Computed values

Formula; Space group; Case; Method; Remark; Result
diamond cubic Si; Fd-3m; Os interstitial, charge -1, spin 1/2, about D2d symmetry, nucleus: Si with 4 Si at 2.30 to 2.35 Å, 4.77 Å from the atom with the most spin, mean of 4 alike; HSE; -; "Voronoi spin population of the atom 0.001 electrons; atomic s spin population ρs (PAW sphere) -0.001 electrons; net p-electron spin within the atom's projector augmented-wave sphere -0.003 electrons; Nd↑ − Nd↓ in the atom's PAW sphere 0.001 electrons"
4H-SiC; -; Ta interstitial, 4H polytype, charge 0, spin 1/2, about C3v symmetry, nucleus: Si with 4 C at 1.87 to 1.89 Å, 3.68 Å from the atom with the most spin, mean of 3 alike; PBEsol on HSE06 geometries; -; Voronoi spin population of the atom 0.005 electrons
InGaZnO4; P2/m; F on O's site next to Li on Zn's site, Ga and Zn ordered in rows, charge +2, spin 1, on the O site with 3 In and 1 Zn at a mean 2.12 Å, about C1 symmetry, nucleus: F with 1 Li at 2.04 Å and 3 In at 2.29 to 2.33 Å, part of the defect, 2.79 Å from the atom with the most spin; PBEsol on HSE06 geometries; -; Voronoi spin population of the atom 0.006 electrons
monoclinic HfO2; P21/c; Cu on Hf's site, charge -2, spin 1/2, about C1 symmetry, nucleus: Hf with 7 O at 1.99 to 2.27 Å, 3.73 Å from the atom with the most spin; HSE; -; "Voronoi spin population of the atom 0.004 electrons; Nd↑ − Nd↓ in the atom's PAW sphere 0.005 electrons"
beta-Si₃N₄; -; C substituting for Si paired with a missing N atom, charge 0, spin 1/2, on the N site with 3 Si at a mean 1.73 Å, about Cs symmetry, nucleus: Si with 4 N at 1.72 to 1.78 Å, 2.83 Å from the atom with the most spin, mean of 2 alike; HSE; -; "Voronoi spin population of the atom 0.012 electrons; atomic s spin population ρs (PAW sphere) 0.002 electrons; net p-electron spin within the atom's projector augmented-wave sphere 0.003 electrons; Nd↑ − Nd↓ in the atom's PAW sphere 0.002 electrons"
alpha-Al₂O₃; R-3c; P substituting for Al, charge -1, spin 1/2, about C3 symmetry, nucleus: P with 3 O at 1.88 to 1.90 Å, part of the defect and with the most spin; HSE; -; "Voronoi spin population of the atom 0.680 electrons; net p-electron spin within the atom's projector augmented-wave sphere 0.466 electrons; Nd↑ − Nd↓ in the atom's PAW sphere 0.017 electrons"
alpha-quartz SiO2; P3221; C on O's site next to Sn on Si's site, charge +1, spin 1/2, about C1 symmetry, nucleus: Si with 4 O at 1.60 to 1.68 Å, 2.87 Å from the atom with the most spin; DD-PBE0 on HSE06 geometries; this charge is never the stable one; Voronoi spin population of the atom 0.009 electrons
zinc-blende SiGe; F-43m; B on Ge's site next to a vacancy of Si, an ordered alloy, charge 0, spin 1/2, about Cs symmetry, nucleus: Ge with 4 Si at 2.40 to 2.41 Å, 3.95 Å from the atom with the most spin, mean of 2 alike; DD-PBE0 on HSE06 geometries; -; Voronoi spin population of the atom 0.034 electrons
ordered Hf₀.₅Zr₀.₅O₂; Pc; C substituting for O, polar orthorhombic phase, Hf and Zr in alternate (001) planes, charge -1, spin 1/2, on the O site with 2 Hf and 2 Zr at a mean 2.19 Å, about C1 symmetry, nucleus: Hf with 7 O at 2.04 to 2.25 Å, 4.23 Å from the atom with the most spin; DD-PBE0 on HSE06 geometries; this charge is never the stable one; Voronoi spin population of the atom 0.004 electrons
cubic Y2O3; Ia-3; vacancy of Y, charge 0, spin 1/2, on the Y site with 6 O at a mean 2.28 Å, about C2 symmetry, nucleus: O with 1 O at 1.32 Å and 2 Y at 2.57 to 2.61 Å, with the most spin, mean of 2 alike; r²SCAN on HSE06 geometries; -; Voronoi spin population of the atom 0.467 electrons
cassiterite (SnO₂); -; N substituting for O, charge +2, spin 1/2, about C1 symmetry, nucleus: Sn with 5 O at 2.02 to 2.06 Å and 1 N at 2.25 Å, 2.25 Å from the atom with the most spin; PBEsol on HSE06 geometries; this charge is never the stable one; Voronoi spin population of the atom -0.003 electrons
wurtzite GaN; P63mc; Co on Ga's site, charge 0, spin 2, about Cs symmetry, nucleus: Co with 4 N at 1.94 to 1.96 Å, part of the defect and with the most spin; PBEsol on HSE06 geometries; not a gapped ground state in this method; Voronoi spin population of the atom 2.737 electrons
diamond-cubic Ge; Fd-3m; Ge vacancy, at the measured lattice, charge -2, spin 1, about C3v symmetry, nucleus: Ge with 3 Ge at 2.49 to 2.51 Å, with the most spin, mean of 3 alike; r²SCAN on HSE06 geometries; "the ground state is unsure; probably depends on the cell's size; sensitive to the k-mesh"; Voronoi spin population of the atom 0.204 electrons
sinoite (Si₂N₂O); -; oxygen–silicon divacancy, charge -1, spin 1/2, about C1 symmetry, nucleus: Si with 1 O at 1.63 Å and 3 N at 1.69 to 1.76 Å, 1.69 Å from the atom with the most spin; DD-PBE0 on HSE06 geometries; -; Voronoi spin population of the atom 0.007 electrons
hexagonal La2O3; P-3m1; Al on La's site, charge +1, spin 1/2, about Cs symmetry, nucleus: La with 7 O at 2.35 to 2.74 Å, 2.74 Å from the atom with the most spin, mean of 2 alike; PBEsol on HSE06 geometries; -; Voronoi spin population of the atom -0.005 electrons
zinc-blende GaP; -; interstitial Ga, charge 0, spin 1/2, about Cs symmetry, nucleus: Ga with 4 P at 2.33 to 2.38 Å, 2.93 Å from the atom with the most spin; PBEsol on HSE06 geometries; "this charge is never the stable one; the state is in doubt"; Voronoi spin population of the atom 0.021 electrons
cubic GaAs; -; missing Ga atom paired with the H interstitial, charge 0, spin 1, about Cs symmetry, nucleus: Ga with 4 As at 2.44 to 2.47 Å, 2.44 Å from the atom with the most spin, mean of 2 alike; r²SCAN on HSE06 geometries; the ground state is unsure; Voronoi spin population of the atom 0.008 electrons